{"formula": "BaNiSTe", "sg": "Pmm2", "xc": "r2SCAN", "remark": "doubtful: it includes the strain energy of another functional's geometry", "energy of formation [eV per atom]": -1.14}
{"formula": "W2Nb2S7Se", "sg": "Pm", "xc": "PBE+D3(BJ)", "energy of formation [eV per atom]": -1.00}
{"formula": "BaCaPd4Sb4", "sg": "I4/mmm", "xc": "vdW-DF-C09", "remark": "doubtful: it includes the strain energy of another functional's geometry", "energy of formation [eV per atom]": -0.58}
{"formula": "Mn11HgO16", "sg": "C2", "xc": "PBE+U", "energy of formation [eV per atom]": -1.94}
{"formula": "Co3Al2VO8", "sg": "R-3m", "xc": "PBE+U", "energy of formation [eV per atom]": -2.30}
{"formula": "Ti2Sn3O10", "sg": "Cmm2", "xc": "MACE-MPA-0 (machine-learned potential)", "energy of formation [eV per atom]": -2.34}
{"formula": "Hf2NbN3", "sg": "P-3m1", "xc": "PBEsol", "energy of formation [eV per atom]": -1.72}
{"formula": "Y2CuO4", "sg": "I4/mmm", "xc": "MACE-MPA-0 (machine-learned potential)", "energy of formation [eV per atom]": -2.81}